First-principles data

CCSD(T)//ωB97X-D3(BJ) run on the gas-phase dissociative ionization e⁻ + AsH2(NiPr2) → AsH(NiPr2)⁺ + H + 2 e⁻ (remark: not checked against measurements) finished: reaction threshold energy from thermochemistry at 0 K = 9.14 eV